Simulation summary

[r2SCAN] Ir (iridium) in No. 225, unsupported (100) film with a thickness of 0.77 nm, made, slab of 4 atomic layers, ordered Cl adlayer (6.7 atoms/nm²) on the top surface (remark: this method missed its lab check on elements' work functions): mean work function φ (upper and lower surfaces) = 5.53 eV
[rev-vdW-DF2//r2SCAN+rVV10] amorphous HfO2 with 6.7 OH per nm², reaction Hf(NEtMe)4 → HfC12H32N4(H)* (in which the surface's O-H bond parts, with what it took from the surface in brackets; Hf(NEtMe)4 = tetrakis(ethylmethylamido)hafnium) at a full inhibitor layer of bis(dimethylamino)dimethylsilane (bound by SiMe2(NMe2)2 + H* → SiC4H12N* + C2H7N; 1.7 per nm²), less one molecule per cell,, 1.19 nm² cell (remark: not checked against measurements; crowded by its periodic images; one patch of a glass that a learned potential made): energy barrier with respect to the adsorbed state = 0.07 eV
[r2SCAN on HSE06 geometries] Si2N2O (disilicon dinitride oxide) in No. 36, missing Si atom (VSi), charge -1, spin 1/2, about C1 symmetry, nucleus: O with 2 Si at 1.62 to 1.63 Å, 2.64 Å from the atom with the most spin (remark: this charge is never the stable one): nuclear quadrupole coupling constant of ¹⁷O = -4.94 MHz, integrated spin magnetization in the atom's Voronoi volume = 0.039 electrons
[HSE06] wurtzite zinc monoxide, substitutional Hf on the Zn site (HfZn), global-minimum configuration found for each charge state (remark: not checked against measurements): formation enthalpy change ΔH_f of the defect (q = +2, E_F = E_VBM) at -1.5% hydrostatic volumetric strain = 164 meV, formation enthalpy change ΔH_f of the defect (q = +2, E_F = E_VBM) at +1.5% hydrostatic volumetric strain = -163 meV, formation energy at -2% (001) biaxial strain relative to the unstrained crystal, charge state +2, Fermi level at the valence band maximum = 351 meV, strain-induced shift in formation energy for charge state q = +2 with E_F at the valence band maximum, uniaxial stress along [100], ε = -1% = 86 meV, strain-induced shift in formation energy for charge state q = +2 with E_F at the valence band maximum, uniaxial stress along [100], ε = +1% = -23 meV
[harmonic transition-state theory on RPBE//rev-vdW-DF2] the reaction Si3H8* → SiH3SiH2SiH2* + H* on Si-terminated C54-TiSi2(111) precovered with 8.8 Si per nm², 1.36 nm² cell: base-10 logarithm of the per-site reverse rate constant in s⁻¹ at 300 °C and unit coverages = -0.1, log10 of the reaction probability per gas-surface collision at 300 °C = -15.6
[a collision-limit estimate on ωB97M-V//PBE0-D3(BJ)] gas-phase reaction SiMe3(NHEt) → SiMe3 + NHEt (remark: not checked against measurements): log10 of an upper bound on the high-pressure rate constant in s⁻¹ at 200 °C = -28.4, log10 of an upper bound on the high-pressure rate constant in s⁻¹ at 300 °C = -20.1, log10 of an upper bound on the high-pressure rate constant in s⁻¹ at 400 °C = -14.3
[transition-state theory on rev-vdW-DF2//r2SCAN+rVV10] pristine Mo(110), reaction [C4H9S]* + InMe3 → Me* + [C4H9S]InMe2* (InMe3 = trimethylindium) at a full inhibitor layer of butanethiol (bound by BuSH → C4H9S* + ½ H2; 5.9 per nm²), less one molecule per cell,, surface cell area 1.54 nm², p = 10 Pa (remark: not checked against measurements; from a constrained structure, not a true saddle; other bonds change too; the product can fall back, so it assumes a further step that takes 1 s; the separated products may be too high; with estimated vibrations): log10(r_net / s⁻¹) per site at 150 °C, competing reactions neglected = -7.0, log10(r_net / s⁻¹) per site at 250 °C, competing reactions neglected = -8.5, log10(r_net / s⁻¹) per site at 350 °C, competing reactions neglected = -9.5
[r2SCAN+rVV10] HCl adsorbed on zinc-blende ZnS(110), with one H2S for each top Zn, a third of them split into SH and H, molecularly adsorbed at 0.82 per nm² (remark: the surface is metastable, as it has a lower form; at best metastable, as a reacted form is lower in r2SCAN+rVV10): Cl-H(ads)···S hydrogen bond length (shortest, H···S) = 1.96 Å, largest Δd(Cl-H) on adsorption = 0.097 Å
[transition-state theory on r2SCAN+rVV10] native oxide of molybdenum, modeled as amorphous MoO3 with 4.1 OH per nm², MoOCl4 adsorbed, surface cell area 1.46 nm², p = 10 Pa (remark: not checked against measurements; one patch of a glass that a learned potential made): log10 of the equilibrium fractional coverage of the molecular (non-dissociated) precursor state at 250 °C, ignoring its reactions = -4.8
[transition-state theory with Eckart tunneling on ωB97M-V//ωB97X-D3(BJ)] gas-phase ligand exchange Rh(CH2CHCHCH2)Cp + Al(CH3)3 → Rh(CH2CHCHCH2)(CH3) + Al(CH3)2Cp (remark: not checked against measurements; in ωB97M-V at 300 °C it's limited by the products' separation, so only an upper bound): common logarithm of the limiting high-pressure reaction probability per collision at 100 °C = -24.1, common logarithm of the limiting high-pressure reaction probability per collision at 200 °C = -18.7, common logarithm of the limiting high-pressure reaction probability per collision at 300 °C = -15.1, common logarithm of the limiting high-pressure reaction probability per collision at 400 °C = -12.7
[rev-vdW-DF2 on r2SCAN+rVV10 geometries] Ru adatom on suspended graphene with a double vacancy in which 4 of the edge carbons are substituted by N (remark: not checked against measurements; leaving the opening costs more): trans-sheet penetration energy barrier measured from the as-landed position = 0.09 eV
[RPBE//r2SCAN+rVV10] unpassivated, adsorbate-free Ge(001) surface, 2×1, reaction PH3(g) → PH2* + H* (dissociative adsorption; PH2 goes to the Ge atom and H to the Sn atom) at neighbouring atoms of two dimers in one row (bare Ge and bare Sn), in-plane supercell area 2.56 nm² (remark: not checked against measurements): reactant adsorption energy (negative if bound) = -0.37 eV, E(product) − E(separated reactants) = -0.22 eV